{"formula": "MgLaNi2P2", "sg": "P-3m1", "case": "Zn_{Mg} center, 1 in 4", "xc": "r2SCAN", "unit cell dimension a [angstrom]": 3.976, "c-axis length [angstrom]": 6.949, "average distance from the dopant site to its 12 nearest neighbors [angstrom]": 2.620, "ΔV_atom/V_atom [%]": -0.923}
{"formula": "Si3CGe2", "sg": "C2221", "case": "B_{C} center, 1 in 4", "xc": "r2SCAN", "unit cell dimension a [angstrom]": 5.178, "lattice parameter b [angstrom]": 15.35, "c-axis length [angstrom]": 5.157, "average distance from the dopant site to its 4 nearest neighbors [angstrom]": 2.026, "ΔV_atom/V_atom [%]": 1.740}
{"formula": "Rb2MnCl4", "sg": "I4/mmm", "case": "Br substituting for Cl (next to 1 Mn), 1 in 16", "xc": "HSE06", "unit cell dimension a [angstrom]": 5.087, "c-axis length [angstrom]": 16.40, "mean shortest interatomic distance from the doping site [angstrom]": 2.706, "ΔV_atom/V_atom [%]": 0.829}
{"formula": "Na2Ti6O13", "sg": "C2/m", "case": "Cd substituting for Na, 1 in 4", "xc": "r2SCAN", "unit cell dimension a [angstrom]": 14.97, "lattice parameter b [angstrom]": 3.725, "c-axis length [angstrom]": 9.262, "average distance from the dopant site to its 4 nearest neighbors [angstrom]": 2.285, "ΔV_atom/V_atom [%]": -0.275}
{"formula": "HgZn3Se2Te2", "sg": "R3m", "case": "Cd substituting for Zn (site 2 of 3), 1 in 12", "xc": "r2SCAN", "unit cell dimension a [angstrom]": 4.262, "c-axis length [angstrom]": 42.13, "average distance from the dopant site to its 4 nearest neighbors [angstrom]": 2.713, "ΔV_atom/V_atom [%]": 1.428}
{"formula": "Hg2Zn4S3Se3", "sg": "P3m1", "case": "Cd_{Hg} center (site 2 of 2), 1 in 8", "xc": "r2SCAN", "unit cell dimension a [angstrom]": 4.023, "c-axis length [angstrom]": 19.85, "average distance from the dopant site to its 4 nearest neighbors [angstrom]": 2.543, "ΔV_atom/V_atom [%]": -0.086}
{"formula": "TiNi2Al3", "sg": "P4/mmm", "xc": "PBEsol", "unit cell dimension a [angstrom]": 2.843, "c-axis length [angstrom]": 9.687}
{"formula": "Cr2Al3", "sg": "P4132", "xc": "r2SCAN", "unit cell dimension a [angstrom]": 6.464, "theoretical density [g cm⁻³]": 4.548, "nearest-neighbor distance averaged over all atoms [angstrom]": 2.557, "min. internuclear distance [angstrom]": 2.401}
{"formula": "Fe5B2Si", "sg": "I4/mcm", "case": "Mg substituting for Si, 1 in 4", "xc": "r2SCAN", "unit cell dimension a [angstrom]": 5.569, "c-axis length [angstrom]": 10.34, "average distance from the dopant site to its 10 nearest neighbors [angstrom]": 2.477, "ΔV_atom/V_atom [%]": 1.761}
{"formula": "Sc2TiB6", "sg": "P-31m", "case": "Hf_{Sc} center, 1 in 12", "xc": "r2SCAN", "unit cell dimension a [angstrom]": 5.373, "c-axis length [angstrom]": 3.419, "average distance from the dopant site to its 12 nearest neighbors [angstrom]": 2.484, "ΔV_atom/V_atom [%]": -0.071}
{"formula": "monoclinic wolframite scandium niobate", "xc": "HSE06", "unit cell dimension a [angstrom]": 4.807, "lattice parameter b [angstrom]": 5.678, "c-axis length [angstrom]": 5.082, "β (conventional cell) [deg]": 91.17}
{"formula": "Ti2Sn", "sg": "P63/mmc", "case": "Sb_{Sn} center, 1 in 12", "xc": "r2SCAN", "unit cell dimension a [angstrom]": 4.732, "c-axis length [angstrom]": 5.613, "average distance from the dopant site to its 11 nearest neighbors [angstrom]": 2.922, "ΔV_atom/V_atom [%]": -0.042}